tetragonal AlSb2Ti5(101) surface (space group I4/mcm, tetragonal), 9.2 Å thin film
functional: HISS
calculated band gap: 0.00 eV

La3NTeSe (space group P21/m), (110) surface, 11.4 Å film
functional: r2SCAN
work function: 2.56 eV

AuGeLa2, (110)-cut slab, approximately 10 Å thick, indexed in the unit cell of the ordered structure
functional: PBEsol
work function: 2.88 eV

Cd5ZnS4TeSe (space group Pm)
functional: PET-OMat-S (machine-learned potential)
transverse speed of sound in a polycrystal: 1.897 km/s
elastic Debye temperature: 210.8 K

monoclinic GaIn5Sb6 (space group Cm, monoclinic), substitutional As on the Sb site (As(Sb)) (site 4 of 6), 1-in-18 replacement
functional: r2SCAN
lattice constant a: 15.14 Å
lattice constant b: 4.575 Å
lattice constant c: 12.94 Å
mean distance from the doped site to its 4 nearest neighbours: 2.676 Å
change in volume per atom: -1.243 %

monoclinic IrO4Ru (space group P21/c, monoclinic)
functional: PBEsol+DMFT
calculated band gap: 0.00 eV

CdHg2Te3 (space group Pm), Ga substituting for Hg (site 3 of 4), 1 in 8
functional: r²SCAN+D4
substitution energy: 0.18 eV

CuInS2, (010)-cut slab, ~8 Å thick, indexed on the ordered crystal's axes, outermost S replaced by Te
functional: r2SCAN
ionization potential: 5.33 eV

monoclinic Au4Y(001) surface (space group C2/m, monoclinic), 9.4 Å thin film
functional: PBEsol
density of states within about 0.2 eV of the Fermi level: 0.366 states/eV per atom

monoclinic BiC4Y8(110) surface (space group C2/m, monoclinic), 10.4 Å thin film
functional: optB88-vdW
work function: 2.15 eV

hexagonal AsSe3Ti3(0001) surface (space group P63/m, hexagonal), 8.8 Å thin film
functional: r2SCAN
density of states within about 0.2 eV of the Fermi level: 1.042 states/eV per atom

Pb2ScTaO6 (space group Pmm2), Cl substituting for O (site 3 of 5), 8.33% Cl
functional: mTASK
remark: doubtful
net spin moment of the cell: 0.962 μB
largest spin moment on one atom: 0.467 μB